a-InGaZnO$_{4}$, O atom (bonded to 2 In and 1 Ga; 3.43 Å from the defect) at interstitial H (charge -1; as H on metal; nearest metals In at 1.9 Å, In at 2.0 Å, Ga at 3.2 Å, Ga at 3.3 Å and Ga at 3.4 Å) by DFT (r2SCAN) (remark: such values missed their lab check; a learned potential made the glass; usually not the lowest form at this charge; includes a lasting rearrangement of the glass) -> nuclear quadrupole coupling constant C_Q of ¹⁷O 6.28 MHz, quadrupolar asymmetry parameter η$_{Q}$ 0.26
gaseous MgHCl, name: chlorohydridomagnesium by binary-encounter-Bethe (BEB) theory on Hartree-Fock orbitals with an ωB97M-V threshold (remark: not checked against measurements) -> peak value of the total electron ionisation cross-section Q$_{ion}$ 6.60 Å², electron energy at the peak of the ionisation cross section 58 eV
one nickel atom per cell adsorbed on MnP-type NiSi(010), cell cross-section parallel to the surface: 114 Å² by PBEsol + Boltzmann transport (remark: the same calculation in r2SCAN missed its lab check on pure metals) -> drift-momentum loss fraction 1 − p on electron scattering (specular = 0) 0.582, direction-averaged (ρ − ρ$_{bulk}$)·d per surface of a thick film 12.66 μΩ cm nm, surface-scattering contribution to the resistivity–thickness product per surface, thick-film limit, current along [100] 10.43 μΩ cm nm, surface-scattering contribution to the resistivity–thickness product per surface, thick-film limit, current along [001] 14.90 μΩ cm nm, σ$_{diff}$ per defect 21.5 Å², Δ(ρt) relative to the clean surface, per defect per nm² 4.67 μΩ cm nm
amorphous In-Zn oxide (In:Zn = 5:1), O atom (bonded to 3 In; 3.87 Å from the defect) at interstitial H (charge +1; as a hydroxyl; nearest metals In at 2.6 Å, In at 2.7 Å, In at 2.7 Å, In at 2.8 Å and In at 3.0 Å) by DFT (r2SCAN) (remark: such values missed their lab check; a learned potential made the glass) -> nuclear quadrupole coupling constant C_Q of ¹⁷O 3.44 MHz, quadrupolar asymmetry parameter η$_{Q}$ 0.81
N$_{2}$ on Si-terminated NiSi$_{2}$(111) by detailed balance with unit sticking on optB88-vdW//rev-vdW-DF2 (remark: the same calculation in rev-vdW-DF2 missed its lab check on binding energies) -> log10 k$_{des}$ (s⁻¹) at 200 °C 12.1, log10 k$_{des}$ (s⁻¹) at 300 °C 12.1, log10 k$_{des}$ (s⁻¹) at 400 °C 12.2
initially clean bixbyite Y$_{2}$O$_{3}$(111) after adsorption of 9.3 HCl/nm², removal of one surface atom as YCl3(g), simulation cell with a 1.94 nm² cross-section parallel to the surface by HSE06//r2SCAN+rVV10 (remark: not checked against measurements; a rebuilt layer, which a real surface needn't reach; an upper bound) -> lowest removal energy found among the sites, with any ligands supplied by the surface 2.11 eV
low quartz (silicon(IV) oxide), complex of C substituting for Si and F substituting for O, charge 0, spin 1/2, about C1 symmetry, nucleus: O with 1 C at 1.34 Å and 1 Si at 1.60 Å, 1.34 Å from the atom with the most spin by r2SCAN on HSE06 geometries -> electric quadrupole interaction constant eQV_zz/h of O-17 -10.1 MHz, Voronoi spin population of the atom 0.087 electrons
clean Al(111) surface, C atom (in C2H6N; bonded to 3 H and N; one of 2 alike) of the adsorbed product of the step SiMe3(NMe2) → SiMe3* + NMe2*, surface coverage 0.91 nm⁻² by RPBE ΔSCF on r2SCAN+rVV10 geometries (remark: its lab check passed, but had no case like this; the product may have lower forms) -> BE(C 1s) relative to the Fermi edge with single-line experimental calibration 285.29 eV
SrSi2 (space group P4332), r2SCAN structure by DFT (PBEsol) (remark: it has a gap, or nearly one, in some functional, so may be no metal) -> average carrier speed at the Fermi level 3.09 ×10⁵ m/s
fluorinated α-Al$_{2}$O$_{3}$(0001), θ(F) = 15.3 nm⁻², reaction Al(CH3CN)* + 3 F* → Al vacancy + AlF3(CH3CN)(g) at a top Al atom (originally bonded to 3 O and 3 F), simulation cell with a 1.37 nm² cross-section parallel to the surface by HSE06-D3(BJ)//r2SCAN+rVV10 (remark: not checked against measurements; a state may be metastable) -> desorption energy (E$_{des}$) of the etch product 2.07 eV
amorphous oxide of Ga and Zn in the atomic ratio 1:1, Ga atom (neighbours O at 1.83, 1.85 and 1.92 Å; nearest metal Zn at 2.64 Å; 2.44 Å from the defect) with the most spin in its sphere at an O vacancy holding one H (charge 0; as H on metal; the missing O was bonded to 2 Ga and 2 Zn; nearest metals Zn at 1.9 Å, Zn at 2.0 Å, Ga at 2.4 Å, Ga at 2.4 Å and Zn at 3.1 Å) by HSE06 on r2SCAN geometries (remark: not checked against measurements; a learned potential made the glass; this method's Ga and In couplings were 30 to 70% too small in two measured radicals; the isotropic part lacks core polarization; this form is never the stable one in HSE06) -> isotropic hyperfine parameter for ⁶⁹Ga 1985 MHz, smallest-magnitude principal value of the ⁶⁹Ga hyperfine tensor 1916 MHz, intermediate-magnitude principal value of the ⁶⁹Ga hyperfine tensor 1919 MHz, ⁶⁹Ga hyperfine principal value (largest in magnitude) 2120 MHz
bare TiN(100) slab, reaction WCl5 → WCl4* + Cl* at a full inhibitor layer of aniline (bound by aniline → C6H6N* + ½ H2; 4.5 per nm²), less one molecule per cell,, cell footprint 1.78 nm² by rev-vdW-DF2//r2SCAN+rVV10 (remark: not checked against measurements; from a constrained structure, not a true saddle) -> TS energy relative to separated reactants -2.59 eV, shift of the transition-state energy by the inhibitor, inhibited less uninhibited surface, each at its best site 1.67 eV
native-oxide model for ruthenium consisting of a disordered RuO$_{2}$ layer on Ru(0001) with 3.8 OH per square nanometre, reaction O-H* + WF6 → O-WF5* + HF, cell footprint 1.57 nm² by rev-vdW-DF2//r2SCAN+rVV10 (remark: r2SCAN+rVV10 missed its lab check on barriers; a lower path may exist; includes a rearrangement of the surface; its electronic state is in doubt; one patch of a glass that a learned potential made) -> reaction barrier from the adsorbed state 0.79 eV
the gas-phase ligand exchange Pt(acac)2 + AlH3 → PtH(acac) + AlH2(acac), acac: acetylacetonate by transition-state theory with Eckart tunneling on r2SCAN-D4//ωB97X-D3(BJ) (remark: not checked against measurements; a far lower saddle may exist; overstated, as the saddle lies below the reactants) -> log10 rate constant (cm3 molecule-1 s-1, 100 °C, high-P limit) -10.2, log10 rate constant (cm3 molecule-1 s-1, 200 °C, high-P limit) -10.8, log10 rate constant (cm3 molecule-1 s-1, 300 °C, high-P limit) -11.2, log10 rate constant (cm3 molecule-1 s-1, 400 °C, high-P limit) -11.4
gas-phase reaction Te(OiPr)2 → Te(OiPr) + OiPr by PBE0-D3(BJ) (remark: not checked against measurements) -> BDE at 298 K 230.4 kJ/mol, entropy change of the reaction at 298 K and 1 bar 198 J/(mol K)
dissociation of adsorbed Al(CH3O)Cl2 into adsorbed AlCl2 and CH3O on the Al-terminated Al3Ta(110) surface by optB88-vdW//rev-vdW-DF2 (remark: the same calculation in rev-vdW-DF2 missed its lab check) -> activation barrier relative to the adsorbed reactant 0.95 eV, transition-state energy referenced to the vapor-phase reactant -1.90 eV